Calculated properties

We ran r2SCAN on CuAu₂AgIn [P3m1] and found that its volume is 18.7 A^3/atom.
When KMgCuS2 [P2/c] (at 1.5 GPa) is calculated with HISS, the calculated bandgap energy is 4.05 eV.
We ran MACE-MPA-0+D3(BJ) (machine-learned potential) on KLiSeO4 [F-43m] and found that its formation energy from the elements is -1.54 eV per atom.
When HfAgZn [P-6m2] is calculated with SevenNet-0 (machine-learned potential), the formation energy from the elements is -0.10 eV per atom.
When TaTi2SiC4 [P3m1] is calculated with LDA, the electronic density of states near the Fermi level (within about 0.2 eV) is 0.301 states/eV per atom.
When Be2CdZn2S5 [R3m] is calculated with HSE06, the electron effective mass is 0.26 m0.
When Ga₂Al₂As₂PSb [P2] is calculated with GFN1-xTB (tight binding) (remark: without LO-TO splitting), the top zone-centre optical mode is 370 cm⁻¹.
We ran PBEsol on NiZn2Si [I-4m2] and found that its ρ is 7.250 g/cm3, its average nearest-neighbour interatomic distance is 2.601 Å, its cell length a is 3.678 Å, its c lattice constant is 7.365 Å and its mean distance between the zinc site and the 12 closest atoms is 2.602 Å.